DFT results

r2SCAN+rVV10 predicts that the reaction C2H3O2* + H2 → AcOH + H* at a full inhibitor layer of acetic acid (bound by AcOH + OH* → C2H3O2* + H2O; 0.7 per nm²) on amorphous SiO2 with a methylated surface, used as a model of SiOCH, having 2.8 Si-CH3 and 1.4 OH per square nanometer (surface cell area 1.45 nm²) (remark: one patch of a glass that a learned potential made; the slab may have a lower form) has a Bader charge on the reacting Si atom in the transition state of 3.30 e.

r2SCAN+rVV10 predicts that the reaction N-SiH(NMe2)2* + N2H4 → N-SiH(NMe2)(NHNH2)* + HNMe2 (co-reactant's ligand exchange; following N-H* + SiH(NMe2)3 → N-SiH(NMe2)2* + HNMe2; the grafted Si is bonded to one NH of the surface) on (0001) surface of β-Si3N4 covered by 6.0 NH2 and 6.0 NH per nm² (1.50 nm² supercell) has a Bader charge on the reacting Si atom in the transition state of 3.12 e and a Bader charge on the reacting H atom in the transition state of 0.49 e.